First-principles data

•N≡Si2Ga dangling bond with an added F, near the interface of Si<sub>3</sub>N<sub>4</sub> on polar-face Al<sub>0.25</sub>Ga<sub>0.75</sub>N, 1.3 Å into amorphous Si<sub>3</sub>N<sub>4</sub> from interface 1 (metal-polar Al<sub>0.25</sub>Ga<sub>0.75</sub>N(0001)/Si<sub>3</sub>N<sub>4</sub>) by HISS (remark: one site in one model; the site was built around H, so may be tight; a lower structure may be missing; the passivant doesn't stay bonded at the defect; the defect moves or rebonds away from this site; not checked against measurements) => F binding energy at fixed charge state q = -1 (free-atom reference, positive = bound) 2.24 eV, F binding energy E<sub>b</sub> (free-atom reference, positive if bound, E<sub>F</sub> at Al<sub>0.25</sub>Ga<sub>0.75</sub>N midgap) 2.64 eV, F binding energy E<sub>b</sub> (free-atom reference, positive if bound, E<sub>F</sub> at the Al<sub>0.25</sub>Ga<sub>0.75</sub>N CBM) 4.94 eV